First-principles data

α-cristobalite SiO$_{2}$(101) with a single-silanol density of 4.9 nm⁻², band of the Si-O stretch of O bonded to Hf and Si (mixed with the Hf-O stretch of O bonded to Hf and Si; one mode per cell) at the reacting site after the step O-H* + HfI4 → O-HfI3* + HI, 1.6 nm² cell by PBEsol (remark: not checked against measurements; the product may have lower forms; rough, from few k-points) → sum of the two in-plane components of the infrared intensity per cell 250 km/mol